| formula | space group | system | theory | result | lab value |
|---|---|---|---|---|---|
| MoCd4 intermetallic | Im-3m | - | MACE-MPA-0 (machine-learned potential) | lowest optical phonon frequency at Γ (imaginary shown as negative) 25.99 cm-1 | - |
| CsMg2Cd2As3 | P4mm | - | PET-OMat-S (machine-learned potential) | lowest optical phonon frequency at Γ (imaginary shown as negative) 34.41 cm-1; isotropic average of the lattice thermal conductivity tensor at 300 K 0.985 W m⁻¹ K⁻¹; phonon thermal conductivity perpendicular to the c-axis at 300 K 1.342 W m⁻¹ K⁻¹; c-axis component of the lattice thermal conductivity tensor at 300 K 0.270 W m⁻¹ K⁻¹; mean κ_lat of the monoisotopic crystal at T = 300 K 1.002 W m⁻¹ K⁻¹ | - |
| TiNbVW intermetallic | F-43m | (001)-plane biaxial strain: +1.5%, cell clamped out of plane | DFT-r2SCAN | lowest optical phonon frequency at Γ (imaginary shown as negative) 151.5 cm-1 | - |
| ZrIrLiAl | F-43m | on the lattice of ZrIrCuAl | DFT-HSE06 | lowest optical phonon frequency at Γ (imaginary shown as negative) 141.8 cm-1 | - |
| Zn7S3SeTe3 | R3m | - | DFT-r2SCAN | lowest optical phonon frequency at Γ (imaginary shown as negative) 27.31 cm-1 | - |
| Cd2PbS2Te | I-4m2 | on the lattice of Cd2HgS2Te | DFT-HSE06 | lowest optical phonon frequency at Γ (imaginary shown as negative) -36.26 cm-1 | - |
| K2Na2SeTe | P4mm | - | PET-OMAD-S (machine-learned potential) | lowest optical phonon frequency at Γ (imaginary shown as negative) 67.17 cm-1; isotropic average of the lattice thermal conductivity tensor at 300 K 0.944 W m⁻¹ K⁻¹; phonon thermal conductivity perpendicular to the c-axis at 300 K 1.053 W m⁻¹ K⁻¹; c-axis component of the lattice thermal conductivity tensor at 300 K 0.726 W m⁻¹ K⁻¹; mean κ_lat of the monoisotopic crystal at T = 300 K 0.946 W m⁻¹ K⁻¹ | - |
| wurtzite zinc monoxide | P6_3mc | uniaxially strained by +1% along [1-100] | PET-OMAD-S+D3(BJ) (machine-learned potential) | lowest optical phonon frequency at Γ (imaginary shown as negative) 82.16 cm-1 | - |
| Ga5PAsSb3 | R3m | +1.5% uniaxial strain along [11-20] | DFT-PBEsol | lowest optical phonon frequency at Γ (imaginary shown as negative) 34.38 cm-1 | - |
| AuPt | P-6m2 | - | DFT-r2SCAN | lowest optical phonon frequency at Γ (imaginary shown as negative) 105.1 cm-1 | - |
| Nb3Co2Cu | P-3m1 | - | MACE-MPA-0 (machine-learned potential) | lowest optical phonon frequency at Γ (imaginary shown as negative) 74.93 cm-1 | - |
| CdI2-type hafnium(IV) sulfide | - | at 4 GPa | rev-vdW-DF2 | lowest optical phonon frequency at Γ (imaginary shown as negative) 160.6 cm-1; isotropic average of the lattice thermal conductivity tensor at 300 K 15.41 W m⁻¹ K⁻¹; phonon thermal conductivity perpendicular to the c-axis at 300 K 19.66 W m⁻¹ K⁻¹; c-axis component of the lattice thermal conductivity tensor at 300 K 6.898 W m⁻¹ K⁻¹; mean κ_lat of the monoisotopic crystal at T = 300 K 15.59 W m⁻¹ K⁻¹ | - |
| Rb3BAs2 | C2/c | at 4.5 GPa | PET-MAD-S 1.6 (machine-learned potential) | lowest optical phonon frequency at Γ (imaginary shown as negative) 44.43 cm-1 | - |
| β-gallium sesquioxide | - | (001) biaxial strain, ε = -1% | DFT-r2SCAN | lowest optical phonon frequency at Γ (imaginary shown as negative) 111.6 cm-1; one-third of the trace of the high-frequency dielectric tensor 3.761; directionally averaged long-wavelength refractive index 1.939 | unstrained Ga2O3 (β, C2/m): electronic permittivity 3.53, refractive index 1.9 (approximate, near infrared) |
| InAl2As2Bi | P3m1 | - | PBEsol+D3 | lowest optical phonon frequency at Γ (imaginary shown as negative) 31.70 cm-1 | - |
| SrSnTeO6 | P312 | - | DFT-r2SCAN | lowest optical phonon frequency at Γ (imaginary shown as negative) 127.5 cm-1; isotropic average of the lattice thermal conductivity tensor at 300 K 8.011 W m⁻¹ K⁻¹; phonon thermal conductivity perpendicular to the c-axis at 300 K 9.920 W m⁻¹ K⁻¹; c-axis component of the lattice thermal conductivity tensor at 300 K 4.193 W m⁻¹ K⁻¹; mean κ_lat of the monoisotopic crystal at T = 300 K 8.129 W m⁻¹ K⁻¹ | - |
| KLiMgSe2 | I-4m2 | - | DFT-PBEsol | lowest optical phonon frequency at Γ (imaginary shown as negative) 61.13 cm-1; one-third of the trace of the high-frequency dielectric tensor 4.361; c-axis component of the lattice thermal conductivity tensor at 300 K 0.721 W m⁻¹ K⁻¹; directionally averaged long-wavelength refractive index 2.088; birefringence n∥ − n⊥ relative to the optic axis -0.074 | - |
| zirconium ruthenium silicide Zr2RuSi2 | Immm | uniaxially strained by +0.5% along [001] | PET-OMat-S (machine-learned potential) | lowest optical phonon frequency at Γ (imaginary shown as negative) 147.2 cm-1 | - |
| hafnium zirconium platinum sulfide HfZrPtS6 | P3m1 | (0001) biaxial strain, ε = +2.25% | rVV10 | lowest optical phonon frequency at Γ (imaginary shown as negative) 23.28 cm-1 | - |
| Sc2RuCu2 intermetallic | I4/mmm | - | DFT-HSE06 | lowest optical phonon frequency at Γ (imaginary shown as negative) 124.9 cm-1 | - |
| CuIn4AlSe8 | P-42m | - | PET-OMAD-S (machine-learned potential) | lowest optical phonon frequency at Γ (imaginary shown as negative) 42.94 cm-1; isotropic average of the lattice thermal conductivity tensor at 300 K 2.706 W m⁻¹ K⁻¹; phonon thermal conductivity perpendicular to the c-axis at 300 K 2.820 W m⁻¹ K⁻¹; c-axis component of the lattice thermal conductivity tensor at 300 K 2.478 W m⁻¹ K⁻¹; mean κ_lat of the monoisotopic crystal at T = 300 K 2.729 W m⁻¹ K⁻¹ | - |
| YTiWIr2 intermetallic | I-4m2 | - | PET-OMat-S (machine-learned potential) | lowest optical phonon frequency at Γ (imaginary shown as negative) 107.5 cm-1 | - |
| InTiZnGa intermetallic | Pmmm | - | HSEsol | lowest optical phonon frequency at Γ (imaginary shown as negative) 116.1 cm-1 | - |
| Ti3Cu4 intermetallic | I4/mmm | uniaxially strained by -0.5% along [001] | DFT-r2SCAN | lowest optical phonon frequency at Γ (imaginary shown as negative) 116.9 cm-1 | - |